Relaxed structures from a DFT study of these cases:
- (cyclopentadienyl)tris(dimethylamido)zirconium adsorbed on a full inhibitor layer of aniline (bound by aniline + OH* → C6H6N* + H2O; 4.2 per nm²) on amorphous HfO2 with 6.7 OH per nm²
- the reaction O-H* + ZrCp(NMe2)3 → O-Zr(C5H5)(NMe2)2* + HNMe2 (ZrCp(NMe2)3 = (cyclopentadienyl)tris(dimethylamido)zirconium) at a full inhibitor layer of aniline (bound by aniline + OH* → C6H6N* + H2O; 4.2 per nm²) on amorphous HfO2 with 6.7 OH per nm²
- the reaction [C6H5N]H* + ZrCp(NMe2)3 → [C6H5N]Zr(C5H5)(NMe2)2* + HNMe2 (ZrCp(NMe2)3 = (cyclopentadienyl)tris(dimethylamido)zirconium) at a full inhibitor layer of aniline (bound by aniline + OH* → C6H6N* + H2O; 4.2 per nm²) on amorphous HfO2 with 6.7 OH per nm²
- (cyclopentadienyl)tris(dimethylamido)zirconium adsorbed on a full inhibitor layer of aniline (bound by aniline + OH* → C6H6N* + H2O; 4.2 per nm²), less one molecule per cell, on amorphous HfO2 with 6.7 OH per nm²
- the reaction [C6H5N]H* + ZrCp(NMe2)3 → [C6H5N]Zr(C5H5)(NMe2)2* + HNMe2 (ZrCp(NMe2)3 = (cyclopentadienyl)tris(dimethylamido)zirconium) at a full inhibitor layer of aniline (bound by aniline + OH* → C6H6N* + H2O; 4.2 per nm²), less one molecule per cell, on amorphous HfO2 with 6.7 OH per nm²
- the reaction O-H* + ZrCp(NMe2)3 → O-Zr(C5H5)(NMe2)2* + HNMe2 (ZrCp(NMe2)3 = (cyclopentadienyl)tris(dimethylamido)zirconium) at a full inhibitor layer of aniline (bound by aniline + OH* → C6H6N* + H2O; 4.2 per nm²), less one molecule per cell, on amorphous HfO2 with 6.7 OH per nm²

They can include metastable forms and reference structures, such as a clean host or a free molecule. Learned potentials proposed many of the starting structures, and made any amorphous part.

A slab (C39H55Hf28N7O58Zr), relaxed in r2SCAN+rVV10 with the first 49 atoms held:
188
Lattice="11.0452 0 0 -0.3012 10.8186 0 0 0 35" pbc="T T F"
H 3.936 6.808 6
O 4.147 7.473 6.655
H 0.503 1.544 7.021
H 2.618 3.776 7.005
O 1.034 0.885 7.479
O 1.971 3.436 7.627
H 6.892 8.544 7.691
O 1.544 9.102 7.869
O 9.528 8.735 8.066
Hf 3.057 7.979 8.209
H 4.377 10.627 8.22
O 2.018 6.307 8.3
O 4.565 9.685 8.311
O 6.901 8.257 8.61
Hf -0.088 9.996 8.559
O 10.165 4.413 8.75
Hf 2.333 1.742 8.914
O 4.261 1.958 8.916
Hf 1.026 4.792 8.981
H 6.879 6.044 8.958
O 9.872 0.572 9.287
O 6.962 5.309 9.578
O 7.571 2.533 9.751
Hf 8.725 8.243 9.782
O 1.72 0.124 9.932
Hf 5.617 9.168 10.042
O 1.548 3.061 10.13
Hf 8.717 4.309 10.109
O 3.958 7.954 10.117
Hf 5.618 2.347 10.356
O 9.403 6.454 10.389
O 10.53 9.066 10.431
O 5.564 0.263 10.567
Hf 8.797 1.012 10.78
O 7.66 9.826 10.836
O 0.983 5.385 10.872
O 5.046 4.194 10.951
O 6.887 7.56 10.973
O 9.74 2.813 11.216
Hf 6.206 5.764 11.69
O 1.466 8.172 11.661
Hf 0.733 10.249 11.7
Hf -0.152 6.857 11.828
Hf 0.517 3.438 11.92
O 7.726 4.499 11.956
O 4.279 2.079 12.061
O 6.846 1.814 12.203
Hf 3.387 7.977 12.179
O 5.192 9.052 12.168
O 9.976 0.182 12.248
O 1.01 1.503 12.382
O 4.131 6.14 12.357
O 10.299 5.048 12.618
O 2.784 10.161 12.596
Hf 5.181 0.325 12.658
Hf 3.999 3.952 12.732
O 9.392 8.101 12.779
Hf 7.353 8.696 12.763
O 2.037 4.106 13.196
O 6.739 6.9 13.443
O 5.759 4.387 13.52
Hf 7.395 3.187 13.622
O 6.651 10.459 13.552
O 0.42 9.889 13.735
O 0.411 6.907 13.932
Hf 10.708 1.053 13.986
O 8.786 1.745 14.27
O -0.077 3.116 14.263
O 3.016 8.075 14.336
O 4.373 0.287 14.533
O 3.841 2.992 14.605
Hf 10.313 5.129 14.583
Hf 10.066 8.603 14.726
Hf 2.245 10.152 14.738
O 8.33 4.702 14.788
O 7.923 8.739 14.853
O 6.403 2.007 15.045
O 1.54 1.149 15.101
Hf 1.905 3.183 15.13
H 5.483 5.113 15.117
Hf 7.845 0.184 15.207
Hf 7.431 6.609 15.366
O 9.566 10.543 15.364
Hf 1.815 6.993 15.482
O 1.054 5.025 15.647
O 9.531 6.796 15.586
O 5.735 5.62 15.912
O 0.91 8.647 15.933
Hf 4.661 1.733 15.984
O 6.497 0.072 16.723
H 7.073 3.87 16.652
H 4.128 10.092 16.698
N 3.259 10.629 16.761
O 2.938 3.004 16.911
H 9.51 3.82 16.952
H 9.574 8.404 17.249
N 7.067 7.425 17.291
N 2.869 6.203 17.38
C 7.504 3.303 17.464
H 6.386 10.418 17.546
C 8.877 3.27 17.641
H 3.661 6.819 17.582
H 6.169 7.108 17.642
H 1.255 0.698 17.767
H 0.673 4.737 17.829
N 5.271 2.538 18.039
C 8.964 8.744 18.074
C 2.91 10.71 18.114
H 6.138 5.229 18.212
C 7.651 8.258 18.21
C 6.658 2.585 18.315
Hf 3.745 4.251 18.361
C 1.852 6.454 18.372
C 1.979 0.407 18.52
C 0.747 5.597 18.48
H 4.852 1.862 18.688
C 9.443 2.575 18.7
H 10.521 2.553 18.826
H 4.799 9.932 18.793
N 5.408 5.364 18.909
H 10.595 9.794 18.931
C 9.568 9.486 19.072
C 3.84 10.338 19.097
H 2.812 8.181 19.212
C 1.952 7.525 19.263
C 7.228 1.902 19.389
C 10.792 5.852 19.408
C 6.961 8.641 19.383
H 9.934 5.194 19.456
H 5.954 8.27 19.529
C 8.601 1.923 19.593
H 7.831 4.62 19.715
C 1.694 0.527 19.872
H 6.592 1.34 20.064
O 3.032 3.913 20.099
C 6 5.655 20.138
H 0.728 0.919 20.169
C 0.953 7.765 20.192
C -0.166 6.944 20.257
C 8.907 9.758 20.264
C 7.301 5.222 20.441
C 7.589 9.337 20.403
C 3.542 10.447 20.444
H 9.012 1.414 20.451
C 2.612 0.134 20.841
H 10.821 3.141 20.783
H 4.327 6.778 20.868
H 10.07 7.167 20.941
H 1.046 8.615 20.856
C 5.326 6.42 21.096
H 9.413 10.273 21.073
H 4.271 10.121 21.181
H 7.045 9.531 21.322
H 5.145 3.554 21.743
C 7.892 5.534 21.654
C 0.131 3.204 21.798
H 2.379 0.212 21.892
H 5.657 1.868 21.885
H 8.881 5.15 21.874
H 2.132 6.583 22.001
Zr 2.597 3.686 22.112
H 0.012 5.391 22.198
C 5.943 6.765 22.288
H 0.574 1.094 22.355
C 5.186 2.696 22.429
C 0.562 2.14 22.619
C 0.237 4.398 22.555
C 7.225 6.321 22.587
N 3.866 2.32 22.916
C 2.62 6.557 22.979
H 3.318 7.408 23.002
H 5.417 7.394 22.997
H 5.856 2.992 23.249
N 3.295 5.301 23.191
H 4.471 0.349 23.329
H 7.695 6.583 23.527
H 1.848 6.757 23.744
C 3.942 1.191 23.802
C 0.717 4.066 23.839
C 0.933 2.678 23.876
H 2.949 0.847 24.087
C 3.904 5.242 24.498
H 0.921 4.761 24.639
H 4.656 6.034 24.625
H 4.496 1.435 24.721
H 1.303 2.123 24.723
H 4.397 4.283 24.652
H 3.16 5.375 25.303

A slab (C35H57Hf28N7O59Zr), relaxed in r2SCAN+rVV10 with the first 49 atoms held:
187
Lattice="11.0452 0 0 -0.3012 10.8186 0 0 0 35" pbc="T T F"
H 3.936 6.808 6
O 4.147 7.473 6.655
H 0.503 1.544 7.021
H 2.618 3.776 7.005
O 1.034 0.885 7.479
O 1.971 3.436 7.627
H 6.892 8.544 7.691
O 1.544 9.102 7.869
O 9.528 8.735 8.066
Hf 3.057 7.979 8.209
H 4.377 10.627 8.22
O 2.018 6.307 8.3
O 4.565 9.685 8.311
O 6.901 8.257 8.61
Hf -0.088 9.996 8.559
O 10.165 4.413 8.75
Hf 2.333 1.742 8.914
O 4.261 1.958 8.916
Hf 1.026 4.792 8.981
H 6.879 6.044 8.958
O 9.872 0.572 9.287
O 6.962 5.309 9.578
O 7.571 2.533 9.751
Hf 8.725 8.243 9.782
O 1.72 0.124 9.932
Hf 5.617 9.168 10.042
O 1.548 3.061 10.13
Hf 8.717 4.309 10.109
O 3.958 7.954 10.117
Hf 5.618 2.347 10.356
O 9.403 6.454 10.389
O 10.53 9.066 10.431
O 5.564 0.263 10.567
Hf 8.797 1.012 10.78
O 7.66 9.826 10.836
O 0.983 5.385 10.872
O 5.046 4.194 10.951
O 6.887 7.56 10.973
O 9.74 2.813 11.216
Hf 6.206 5.764 11.69
O 1.466 8.172 11.661
Hf 0.733 10.249 11.7
Hf -0.152 6.857 11.828
Hf 0.517 3.438 11.92
O 7.726 4.499 11.956
O 4.279 2.079 12.061
O 6.846 1.814 12.203
Hf 3.387 7.977 12.179
O 5.192 9.052 12.168
O 9.965 0.188 12.263
O 1.001 1.494 12.351
O 4.178 6.127 12.353
Hf 5.156 0.297 12.647
O 10.283 5.038 12.591
O 2.789 10.191 12.552
Hf 4.043 3.953 12.816
O 9.397 8.109 12.803
Hf 7.372 8.688 12.762
O 2.069 4.03 13.146
O 6.75 6.886 13.478
O 6.702 10.458 13.513
Hf 7.481 3.155 13.565
O 5.809 4.338 13.61
O 0.437 9.911 13.728
O 0.388 6.869 13.908
Hf 10.777 1.072 13.987
O -0.05 3.157 14.207
O 2.983 8.111 14.246
O 8.851 1.758 14.304
O 4.454 0.04 14.561
Hf 10.245 5.15 14.576
O 3.871 2.82 14.788
O 8.293 4.71 14.814
Hf 10.14 8.616 14.751
Hf 2.228 10.089 14.772
O 6.488 1.908 14.944
O 7.916 8.743 14.898
H 5.721 4.953 14.977
O 1.579 1.228 15.077
Hf 1.875 3.359 15.101
Hf 7.894 0.16 15.176
O 3.185 5.222 15.179
Hf 7.482 6.657 15.391
Hf 1.893 6.828 15.377
O 9.613 10.539 15.368
O 9.498 6.828 15.6
O 0.754 5.034 15.83
Hf 4.845 1.504 15.914
O 5.831 5.39 15.901
O 0.942 8.625 15.868
H 7.607 3.456 16.565
O 6.506 0.162 16.707
N 3.109 10.672 16.856
Hf 4.157 4.906 16.961
O 2.631 3.425 17.116
H 3.86 10.01 17.067
H 0.905 0.712 17.25
O 3.033 6.737 17.158
N 6.947 7.338 17.33
H 9.422 8.298 17.437
H 6.268 10.419 17.5
N 5.219 2.915 17.647
C 7.634 3.346 17.638
H 6.077 6.972 17.705
H 9.706 3.87 17.773
H 2.199 3.053 17.896
H 3.014 7.258 17.969
C 8.707 8.854 18.031
C 2.844 0.293 18.07
C 1.536 0.798 18.125
C 7.383 8.382 18.111
C 6.46 3.028 18.325
C 8.815 3.586 18.327
H 4.532 2.643 18.353
H 10.153 10.281 18.662
C 9.125 9.955 18.759
N 4.612 5.418 18.947
C 6.525 9.042 19.021
H 5.513 8.669 19.149
C 3.614 0.349 19.244
H 5.464 4.898 19.159
H 4.314 10.749 19.236
C 1.07 1.435 19.271
H 0.058 1.829 19.281
H 2.312 6.676 19.622
C 8.259 10.618 19.622
C 6.519 2.912 19.721
C 8.859 3.51 19.715
C 6.965 10.13 19.769
C 4.41 6.305 19.991
H 8.887 0.668 20.179
C 3.183 6.96 20.204
H 5.615 2.662 20.27
H 9.766 3.752 20.256
C 3.135 0.969 20.39
C 1.871 1.55 20.404
C 7.705 3.156 20.404
H -0.016 7.446 20.393
H 6.283 10.608 20.464
H 6.408 6.07 20.744
C 5.459 6.578 20.89
H 8.419 7.5 20.948
C 10.519 6.776 21.071
C 3.049 7.905 21.219
H 0.001 10.179 21.185
H 3.761 1.003 21.276
H 1.501 2.048 21.292
C 9.139 6.808 21.367
H 2.092 8.398 21.361
H 7.721 3.088 21.486
H 1.105 5.451 21.809
C 0.06 5.728 21.819
H 9.489 9.592 21.781
C 5.311 7.504 21.907
C 4.11 8.194 22.069
C 10.422 10.072 22.085
C 8.869 5.779 22.301
H 10.465 0.271 22.423
C 10.081 5.107 22.577
H 6.15 7.706 22.566
H 7.902 5.55 22.725
H 1.927 10.209 22.799
H 3.996 8.924 22.861
N 0.036 9.32 23.129
H 10.213 4.28 23.261
Zr 10.324 7.468 23.597
C 1.219 9.992 23.614
H 2.141 6.47 23.656
H 1.266 0.139 24.079
H 7.032 9.292 24.375
H 1.726 9.38 24.361
H 8.653 10.018 24.39
C 1.899 6.291 24.706
N 8.641 7.946 24.688
H 6.833 6.833 24.831
C 8.029 9.247 24.843
H 1.996 5.21 24.901
N 0.581 6.789 25.038
H 8.316 5.93 25.198
H 2.674 6.797 25.301
C 7.833 6.908 25.29
H 7.894 9.499 25.906
C 0.297 6.616 26.447
H 7.683 7.093 26.364
H 0.338 5.556 26.745
H 10.352 7.003 26.689
H 1.03 7.152 27.068

A slab (C35H57Hf28N7O59Zr), relaxed in r2SCAN+rVV10 with the first 49 atoms held:
187
Lattice="11.0452 0 0 -0.3012 10.8186 0 0 0 35" pbc="T T F"
H 3.936 6.808 6
O 4.147 7.473 6.655
H 0.503 1.544 7.021
H 2.618 3.776 7.005
O 1.034 0.885 7.479
O 1.971 3.436 7.627
H 6.892 8.544 7.691
O 1.544 9.102 7.869
O 9.528 8.735 8.066
Hf 3.057 7.979 8.209
H 4.377 10.627 8.22
O 2.018 6.307 8.3
O 4.565 9.685 8.311
O 6.901 8.257 8.61
Hf -0.088 9.996 8.559
O 10.165 4.413 8.75
Hf 2.333 1.742 8.914
O 4.261 1.958 8.916
Hf 1.026 4.792 8.981
H 6.879 6.044 8.958
O 9.872 0.572 9.287
O 6.962 5.309 9.578
O 7.571 2.533 9.751
Hf 8.725 8.243 9.782
O 1.72 0.124 9.932
Hf 5.617 9.168 10.042
O 1.548 3.061 10.13
Hf 8.717 4.309 10.109
O 3.958 7.954 10.117
Hf 5.618 2.347 10.356
O 9.403 6.454 10.389
O 10.53 9.066 10.431
O 5.564 0.263 10.567
Hf 8.797 1.012 10.78
O 7.66 9.826 10.836
O 0.983 5.385 10.872
O 5.046 4.194 10.951
O 6.887 7.56 10.973
O 9.74 2.813 11.216
Hf 6.206 5.764 11.69
O 1.466 8.172 11.661
Hf 0.733 10.249 11.7
Hf -0.152 6.857 11.828
Hf 0.517 3.438 11.92
O 7.726 4.499 11.956
O 4.279 2.079 12.061
O 6.846 1.814 12.203
Hf 3.387 7.977 12.179
O 5.192 9.052 12.168
O 9.966 0.188 12.263
O 1.001 1.494 12.353
O 4.178 6.126 12.351
Hf 5.155 0.297 12.647
O 10.284 5.038 12.591
O 2.789 10.192 12.552
Hf 4.042 3.952 12.816
O 9.397 8.109 12.802
Hf 7.372 8.688 12.762
O 2.069 4.031 13.146
O 6.75 6.886 13.479
O 6.701 10.458 13.513
Hf 7.481 3.155 13.565
O 5.808 4.337 13.61
O 0.437 9.911 13.729
O 0.388 6.87 13.907
Hf 10.778 1.073 13.988
O -0.048 3.157 14.21
O 2.983 8.111 14.243
O 8.852 1.758 14.302
O 4.455 0.037 14.563
Hf 10.245 5.151 14.576
O 3.869 2.815 14.787
O 8.293 4.71 14.814
Hf 10.139 8.617 14.751
Hf 2.228 10.09 14.774
O 6.488 1.906 14.944
O 7.917 8.744 14.897
H 5.721 4.952 14.976
O 1.58 1.227 15.078
Hf 1.875 3.361 15.103
Hf 7.894 0.161 15.176
O 3.184 5.216 15.18
Hf 7.481 6.658 15.392
Hf 1.895 6.829 15.374
O 9.614 10.539 15.37
O 9.497 6.829 15.6
O 0.754 5.039 15.831
Hf 4.845 1.502 15.913
O 5.831 5.39 15.9
O 0.945 8.624 15.869
H 7.596 3.46 16.567
O 6.511 0.163 16.712
N 3.11 10.676 16.86
Hf 4.158 4.909 16.964
O 2.624 3.432 17.119
O 3.055 6.752 17.142
H 3.862 10.015 17.071
H 0.899 0.696 17.25
N 6.944 7.34 17.328
H 9.426 8.283 17.446
H 6.276 10.418 17.504
N 5.208 2.918 17.647
C 7.624 3.338 17.638
H 6.074 6.975 17.703
H 9.702 3.837 17.776
H 2.195 3.054 17.898
H 3.053 7.289 17.942
C 8.715 8.836 18.049
C 2.841 0.296 18.072
C 1.529 0.788 18.126
C 7.387 8.375 18.119
H 4.519 2.64 18.349
C 6.45 3.021 18.326
C 8.808 3.557 18.328
H 10.175 10.233 18.712
C 9.143 9.919 18.798
N 4.607 5.424 18.952
C 6.531 9.033 19.033
C 3.611 0.361 19.246
H 5.442 4.882 19.179
H 5.514 8.669 19.153
H 4.316 10.773 19.24
C 1.054 1.419 19.272
H 0.038 1.803 19.28
H 2.346 6.784 19.553
C 6.507 2.893 19.72
C 8.853 3.462 19.715
C 8.281 10.577 19.67
C 6.98 10.105 19.798
C 4.413 6.321 19.989
H 8.919 0.609 20.246
C 3.211 7.032 20.161
H -0.157 7.248 20.25
H 5.602 2.646 20.267
H 9.766 3.678 20.256
C 3.123 0.974 20.393
C 1.851 1.538 20.407
C 7.697 3.117 20.403
H 6.298 10.58 20.496
H 6.373 6 20.815
C 5.443 6.552 20.923
C 10.589 6.52 20.99
H 1.354 5.252 21.221
C 3.081 7.984 21.168
H -0.021 10.163 21.249
H 3.747 1.013 21.279
H 1.473 2.03 21.295
H 2.14 8.513 21.277
H 8.502 7.143 21.444
H 7.715 3.036 21.484
C 0.335 5.47 21.505
C 9.328 6.468 21.626
H 9.593 9.242 21.727
C 5.297 7.486 21.933
C 4.124 8.228 22.053
C 10.432 9.821 22.112
C 10.606 4.762 22.458
C 9.336 5.38 22.533
H 6.114 7.648 22.628
H 10.016 10.723 22.591
H 4.014 8.961 22.843
H 1.895 10.275 22.834
H -0.106 3.914 23.041
H 2.571 5.204 22.972
N 0.18 9.051 23.042
H 8.518 5.086 23.175
Zr -0.097 7.068 23.526
C 1.237 9.858 23.614
C 2.691 5.498 24.014
H 3.675 5.98 24.101
H 0.828 10.712 24.177
H 1.856 9.268 24.294
N 1.635 6.391 24.437
H 2.721 4.586 24.632
H 9.141 9.321 24.89
N 9.646 7.304 25.113
H 7.774 8.278 25.337
C 8.853 8.453 25.484
H 9.898 5.274 25.599
H 8.232 5.861 25.775
C 1.882 6.831 25.801
C 9.293 6.139 25.892
H 2.83 7.387 25.873
H 1.08 7.483 26.155
H 1.955 5.978 26.493
H 8.99 8.706 26.548
H 9.467 6.305 26.966

A slab (C35H57Hf28N7O59Zr), relaxed in r2SCAN+rVV10 with the first 49 atoms held:
187
Lattice="11.0452 0 0 -0.3012 10.8186 0 0 0 35" pbc="T T F"
H 3.936 6.808 6
O 4.147 7.473 6.655
H 0.503 1.544 7.021
H 2.618 3.776 7.005
O 1.034 0.885 7.479
O 1.971 3.436 7.627
H 6.892 8.544 7.691
O 1.544 9.102 7.87
O 9.528 8.735 8.066
Hf 3.057 7.979 8.209
H 4.377 10.627 8.22
O 2.018 6.307 8.3
O 4.565 9.685 8.311
O 6.901 8.257 8.61
Hf -0.088 9.996 8.559
O 10.165 4.413 8.75
Hf 2.333 1.742 8.914
O 4.261 1.958 8.916
Hf 1.026 4.792 8.981
H 6.879 6.044 8.958
O 9.872 0.572 9.287
O 6.962 5.309 9.578
O 7.571 2.533 9.751
Hf 8.725 8.243 9.782
O 1.72 0.124 9.932
Hf 5.617 9.168 10.042
O 1.548 3.061 10.13
Hf 8.717 4.309 10.109
O 3.958 7.954 10.117
Hf 5.618 2.347 10.356
O 9.403 6.454 10.389
O 10.53 9.066 10.431
O 5.564 0.263 10.567
Hf 8.797 1.012 10.78
O 7.66 9.826 10.836
O 0.983 5.385 10.872
O 5.046 4.194 10.951
O 6.887 7.56 10.973
O 9.74 2.813 11.216
Hf 6.206 5.764 11.69
O 1.466 8.172 11.661
Hf 0.733 10.249 11.7
Hf -0.152 6.857 11.828
Hf 0.517 3.438 11.92
O 7.726 4.499 11.956
O 4.279 2.079 12.061
O 6.846 1.814 12.203
Hf 3.387 7.977 12.179
O 5.192 9.052 12.168
O 9.967 0.189 12.262
O 1.003 1.495 12.357
O 4.178 6.126 12.355
Hf 5.156 0.297 12.647
O 10.283 5.036 12.589
O 2.789 10.192 12.553
Hf 4.043 3.951 12.819
O 9.396 8.111 12.801
Hf 7.371 8.688 12.762
O 2.069 4.03 13.147
O 6.748 6.884 13.478
O 6.702 10.458 13.512
Hf 7.48 3.154 13.566
O 5.807 4.334 13.618
O 0.437 9.913 13.729
O 0.386 6.871 13.903
Hf 10.778 1.072 13.99
O -0.049 3.157 14.21
O 2.987 8.112 14.241
O 8.851 1.757 14.303
O 4.459 0.04 14.56
Hf 10.245 5.15 14.574
Hf 10.14 8.616 14.749
O 3.868 2.806 14.788
O 8.293 4.706 14.817
Hf 2.229 10.091 14.773
O 6.491 1.901 14.95
O 7.916 8.741 14.896
H 5.716 4.951 14.994
O 1.574 1.226 15.094
Hf 1.874 3.358 15.105
Hf 7.896 0.158 15.177
O 3.182 5.205 15.184
Hf 7.483 6.654 15.389
Hf 1.897 6.829 15.367
O 9.612 10.537 15.368
O 9.497 6.828 15.595
O 0.753 5.042 15.826
Hf 4.847 1.5 15.918
O 5.827 5.39 15.916
O 0.946 8.622 15.863
H 7.566 3.421 16.555
O 6.525 0.161 16.727
N 3.145 10.66 16.843
Hf 4.146 4.91 16.973
H 3.897 9.982 16.993
O 2.599 3.445 17.128
O 3.06 6.769 17.122
N 6.975 7.334 17.331
H 1 0.802 17.36
H 9.465 8.298 17.417
H 6.295 10.414 17.515
C 7.607 3.309 17.627
N 5.189 2.925 17.665
H 9.709 3.703 17.721
H 6.097 6.986 17.704
H 2.27 2.932 17.879
H 2.981 7.262 17.949
C 2.924 0.203 18.102
C 7.438 8.352 18.133
C 8.76 8.824 18.05
C 1.643 0.76 18.232
C 6.434 3.035 18.336
C 8.812 3.476 18.291
H 4.507 2.654 18.375
C 9.204 9.869 18.845
H 10.237 10.184 18.757
N 4.495 5.428 18.984
C 6.598 8.975 19.083
H 5.588 8.596 19.207
H 4.404 10.484 19.178
C 3.716 0.102 19.257
H 5.374 5.012 19.293
H 1.969 6.261 19.335
C 1.208 1.247 19.463
H 0.213 1.676 19.536
C 6.505 2.931 19.732
C 8.875 3.381 19.676
C 8.361 10.482 19.765
C 7.057 10.012 19.888
C 4.034 6.285 19.971
C 2.689 6.703 20.016
H 9.814 3.527 20.19
H 10.219 7.221 20.197
H 5.601 2.721 20.297
H 9.014 0.481 20.381
C 7.716 3.112 20.393
C 3.266 0.572 20.481
C 2.013 1.166 20.595
H 6.385 10.459 20.613
H 9.361 5.803 20.83
H 8.563 7.381 20.783
H 0.626 4.506 20.886
H 5.934 6.454 20.965
C 4.895 6.77 20.974
C 9.522 6.875 20.978
C 2.256 7.618 20.968
H 1.215 7.918 20.975
H 3.903 0.476 21.353
H 1.668 1.556 21.543
H 7.749 3.052 21.476
C 0.709 4.222 21.925
C 4.446 7.657 21.938
C 3.127 8.108 21.933
H 10.727 9.098 21.852
H 10.17 2.668 22.198
N 10.003 7.153 22.317
H 9.082 9.043 22.471
C -0.07 3.259 22.61
H 2.379 5.52 22.618
C 10.074 8.575 22.57
H 5.14 8.011 22.693
H 2.779 8.817 22.675
C 1.645 4.759 22.843
H 6.596 5.199 22.936
H 7.595 6.643 23.214
Zr 10.364 5.577 23.594
C 7.293 5.684 23.638
H 10.446 8.764 23.578
H 7.279 3.085 23.72
C 0.385 3.205 23.949
N 8.449 4.84 23.898
C 1.442 4.13 24.091
C 8.001 3.561 24.405
H 8.832 2.874 24.551
H 6.725 5.881 24.561
H 1.66 7.088 24.645
H -0.003 2.568 24.73
H 1.988 4.334 25
N 10.772 6.608 25.326
H 7.484 3.672 25.37
C 1.031 7.199 25.533
H 0.952 8.277 25.741
H 8.949 6.311 26.312
H 1.563 6.743 26.383
C 9.925 6.765 26.488
H 9.77 7.827 26.728
H 10.365 6.294 27.381

A slab (C35H57Hf28N7O59Zr), relaxed in r2SCAN+rVV10 with the first 49 atoms held:
187
Lattice="11.0452 0 0 -0.3012 10.8186 0 0 0 35" pbc="T T F"
H 3.936 6.808 6
O 4.147 7.473 6.655
H 0.503 1.544 7.021
H 2.618 3.776 7.005
O 1.034 0.885 7.479
O 1.971 3.436 7.627
H 6.892 8.544 7.691
O 1.544 9.102 7.869
O 9.528 8.735 8.066
Hf 3.057 7.979 8.209
H 4.377 10.627 8.22
O 2.018 6.307 8.3
O 4.565 9.685 8.311
O 6.901 8.257 8.61
Hf -0.088 9.996 8.559
O 10.165 4.413 8.75
Hf 2.333 1.742 8.914
O 4.261 1.958 8.916
Hf 1.026 4.792 8.981
H 6.879 6.044 8.958
O 9.872 0.572 9.287
O 6.962 5.309 9.578
O 7.571 2.533 9.751
Hf 8.725 8.243 9.782
O 1.72 0.124 9.932
Hf 5.617 9.168 10.042
O 1.548 3.061 10.13
Hf 8.717 4.309 10.109
O 3.958 7.954 10.117
Hf 5.618 2.347 10.356
O 9.403 6.454 10.389
O 10.53 9.066 10.431
O 5.564 0.263 10.567
Hf 8.797 1.012 10.78
O 7.66 9.826 10.836
O 0.983 5.385 10.872
O 5.046 4.194 10.951
O 6.887 7.56 10.973
O 9.74 2.813 11.216
Hf 6.206 5.764 11.69
O 1.466 8.172 11.661
Hf 0.733 10.249 11.7
Hf -0.152 6.857 11.828
Hf 0.517 3.438 11.92
O 7.726 4.499 11.956
O 4.279 2.079 12.061
O 6.846 1.814 12.203
Hf 3.387 7.977 12.179
O 5.192 9.052 12.168
O 9.976 0.179 12.247
O 1.012 1.503 12.377
O 4.135 6.126 12.364
O 10.297 5.038 12.605
O 2.786 10.177 12.571
Hf 5.167 0.311 12.656
Hf 4.028 3.948 12.763
O 9.395 8.101 12.77
Hf 7.362 8.703 12.764
O 2.057 4.105 13.215
O 5.782 4.383 13.547
O 6.714 6.904 13.457
O 6.651 10.463 13.544
Hf 7.425 3.171 13.595
O 0.424 9.895 13.738
O 0.389 6.892 13.927
Hf 10.713 1.042 13.984
O -0.078 3.119 14.215
O 8.794 1.726 14.278
O 3.005 8.119 14.284
O 4.373 0.254 14.538
Hf 10.316 5.149 14.578
O 3.843 3.056 14.734
Hf 10.086 8.592 14.733
Hf 2.245 10.118 14.744
O 8.344 4.678 14.772
O 7.948 8.759 14.819
O 6.41 1.986 14.979
O 1.534 1.177 15.099
Hf 1.852 3.202 15.098
Hf 7.854 0.162 15.203
H 5.522 4.935 15.25
Hf 7.417 6.554 15.339
O 9.584 10.54 15.379
Hf 1.897 6.957 15.502
O 9.478 6.787 15.573
O 0.985 4.999 15.719
O 0.943 8.634 15.932
Hf 4.741 1.678 15.98
O 5.8 5.403 16.065
H 7.371 3.724 16.485
O 6.44 0.174 16.694
O 3.165 6.263 16.818
H 4.009 10.062 16.849
N 3.191 10.673 16.8
O 2.866 3.033 16.995
H 9.746 3.747 17.139
N 7 7.55 17.121
C 7.669 3.306 17.428
H 9.639 8.038 17.385
H 1.024 0.672 17.462
H 6.068 7.321 17.454
H 6.278 10.518 17.534
H 2.409 2.672 17.77
C 8.999 3.32 17.806
N 5.339 2.784 17.851
Hf 4.191 4.873 17.852
C 7.609 8.396 18.008
C 8.997 8.594 18.055
C 2.648 10.763 18.094
C 1.656 0.434 18.312
C 6.69 2.776 18.271
H 0.93 7.694 18.389
H 6.628 5.466 18.465
H 4.781 2.374 18.607
N 5.754 5.727 18.917
C 9.386 2.822 19.041
H 10.17 6.098 18.97
H 2.542 7.398 19.047
H 5.779 8.86 18.997
C 6.841 9.068 18.982
C 9.57 9.337 19.073
H 10.646 9.408 19.106
H 4.423 10.044 19.062
H 1.379 5.434 19.205
C 3.412 10.397 19.213
H 10.422 2.864 19.339
C 1.485 7.434 19.301
C 7.083 2.258 19.504
O 3.178 4.675 19.453
C 1.158 0.527 19.606
H 0.143 0.875 19.744
C 8.416 2.295 19.886
N 1.061 6.147 19.858
C 10.645 6.084 19.96
H 1.319 8.224 20.033
C 7.421 9.805 19.999
C 6.041 6.338 20.117
C 8.803 9.94 20.059
H 6.34 1.834 20.171
H 8.022 5.52 20.245
H 4.142 7.335 20.303
H 10.356 5.183 20.498
H 10.269 6.952 20.502
C 2.894 10.465 20.495
C 1.906 0.12 20.702
C 7.305 6.184 20.718
H 0.876 2.78 20.784
H 5.579 3.964 20.802
C 5.11 7.166 20.762
H 6.791 10.248 20.762
H 8.691 1.901 20.856
H 9.274 10.479 20.872
H 3.691 2.06 20.974
H 3.506 10.154 21.334
H 10.333 3.016 21.541
C 4.929 3.791 21.642
Zr 2.646 4.969 21.561
H 1.496 0.177 21.702
C 3.931 2.793 21.73
C 0.37 3.008 21.728
C 7.633 6.86 21.88
H 0.645 7.158 21.933
C 5.453 7.853 21.917
N 0.819 4.259 22.261
H 8.617 6.726 22.316
H 0.569 2.159 22.409
H 4.722 8.505 22.376
H 1.639 8.557 22.392
C 6.711 7.711 22.489
C 1.35 7.531 22.669
C 4.876 4.565 22.81
N 2.506 6.658 22.805
C 3.288 2.931 22.983
H 5.514 5.408 23.026
H 2.479 2.32 23.355
H 6.972 8.256 23.389
H 10.209 4.488 23.543
C 3.851 4.038 23.64
C 0.265 4.471 23.575
H 0.806 7.608 23.624
H 0.612 5.411 23.998
C 3.201 7.066 24.011
H 3.323 8.159 24.047
H 4.19 6.627 24.091
H 0.547 3.661 24.274
H 3.549 4.417 24.603
H 2.625 6.793 24.911
